With hybrid DFT (HSE06), we obtain for an O vacancy near the interface of Al2O3 on cation-terminated In0.5Ga0.5As(001) (0.0 Å into the amorphous Al2O3 from interface 2, the lower cation-terminated (001) face of In0.5Ga0.5As against Al2O3, at a site bonded to 1 Al + 1 Ga + 1 In) (remark: one site in one model; one charge is only metastable; not converged with the cell's size; a lower structure may be missing; this method missed its lab check) a (+2/0) charge transition level above the VBM of In0.5Ga0.5As of 0.98 eV, a thermodynamic transition level (+2/0), energy below the conduction band edge of In0.5Ga0.5As of -0.46 eV, a (+2/0) charge transition level above the a-Al2O3 VBM of 2.91 eV and an E_c − E(+2/0), amorphous Al2O3 of 2.53 eV.